First-principles data

Ru-decorated Σ3 (111)[1-10] STGB of BCC W (on W sites, solute coverage 2.87 atoms/nm²) was studied in r2SCAN meta-GGA, where its shortest Ru-W distance equals 2.44 Å, its Bader charge of the Ru solute equals -0.99 e and its expansion normal to the boundary, relative to the clean one equals -0.13 Å.